First-principles data

According to ωB97M-V//ωB97X-D3(BJ), the gas-phase dissociative ionization e⁻ + Sn(NEtMe) → Sn⁺ + NEtMe + 2 e⁻ (remark: not checked against measurements) has a reaction threshold energy from thermochemistry at 0 K of 9.47 eV.
According to ωB97M-V//ωB97X-D3(BJ), the gas-phase dissociative electron attachment e⁻ + SnMeBr → SnBr + CH3⁻ (remark: not checked against measurements) has a reaction threshold energy from thermochemistry at 0 K of 2.29 eV.